Task: estimate the rev-vdW-DF2 result for Cu(P(CH3)3) adsorbed on Al/Cu-terminated θ-CuAl2(101) (remark: this method missed its lab check).
Answer: ΔEf [Cu(s), CH₄(g), PH₃(g), H₂(g) reference] -0.16 eV

Task: estimate the DFT (r2SCAN) result for interstitial tantalum (Taᵢ) in hexagonal GaN (N↑ − N↓ equivalent to 1 μB at q = +4 and 0 μB at q = +3, higher-lying local minimum at q = +4) (remark: the same atoms are lower as another defect; an unsure charge correction).
Answer: mass-weighted lattice relaxation ΔQ between the +4 and +3 charge states 2.52 amu^½ Å and maximum displacement of any atom between the q = +4 and q = +3 geometries 0.14 Å

Task: estimate the r²SCAN ΔSCF on r²SCAN+rVV10 geometries result for an O atom (bonded to C and Hf) of intact adsorbed Hf(OEt)4 on bare (0001)-oriented ruthenium surface (adsorption density 0.63 nm⁻²) (remark: its lab check passed, but had no case like this).
Answer: O 1s binding energy (referenced to the Fermi level, calibrated to one measured line) 531.14 eV

Task: estimate the DFT (r2SCAN) result for an O atom (bonded to 3 In and 1 Ga at 2.12 to 2.20 Å) in amorphous In-Ga oxide (In:Ga = 1:2) (defect-free, quenched sample 5) (remark: such values missed their lab check; a learned potential made the glass).
Answer: electric quadrupole coupling constant C_Q of the O-17 nucleus 2.25 MHz and quadrupole asymmetry parameter η 0.87